According to r2SCAN+rVV10, the reaction SiCl2* → SiCl* + Cl* (decomposition of an adsorbed fragment; the group's Cl moves to a surface Si atom that is two bonds from its site) bridging the two atoms of one dimer (Si and Si) on otherwise adsorbate-free Si0.5Ge0.5(001) 2×1 surface, epitaxially strained to Si (−2.0%) (periodic surface cell, 2.36 nm²) (remark: one random arrangement of the alloy) has a bond distance of the new Cl-Si bond in the product state of 2.09 Å. At the r2SCAN+rVV10 level, the reaction BCl3 → BCl2* + Cl* on amorphous SiO2 after drying, with exposed, strained Si and a free OH coverage of 1.4 per nm² (simulation cell cross-section 1.45 nm²) (remark: one patch of a glass that a learned potential made; the slab has a lower form) shows a product-state length of the newly formed Cl–Si bond of 2.04 Å and a product-state length of the newly formed B–O bond of 1.34 Å. According to r2SCAN+rVV10, the reaction SnCl4 → SnCl3* + Cl* on Si(100)-(2×1):H with one H per dimer atom (simulation cell cross-section 1.18 nm²) has a product-state length of the newly formed Cl–Si bond of 2.08 Å. According to r2SCAN+rVV10, the reaction WCl5 → WCl5* (in which the surface's Si-N bond parts) on amorphous Si3N4 with 4.3 NH2 and 4.3 NH per 100 Å² of surface (simulation cell cross-section 1.16 nm²) (remark: its edge-sharing tetrahedra may be unusually reactive; one patch of a glass that a learned potential made; the slab has a lower form) has a product-state length of the newly formed Cl–Si bond of 2.17 Å.